Calculated properties

HSE06 predicts that the Li_i–v_Si complex in quartz (SiO2) (space group P3221) (charge -2, spin 1/2, about C1 symmetry) (remark: HSE06, which gave the structure, may spread the hole too far) has a total spin population on the Li atoms of -0.01 electrons, a total spin population on the O atoms of 0.99 electrons and a total spin population on the Si atoms of 0.01 electrons.
DD-PBE0 on HSE06 geometries predicts that Li on Zn's site next to a vacancy of Zn in wurtzite ZnO (space group P63mc) (charge -2, spin 1/2, about C1 symmetry) has a total spin population on the Li atoms of 0.00 electrons, a total spin population on the O atoms of 0.99 electrons and a total spin population on the Zn atoms of 0.01 electrons.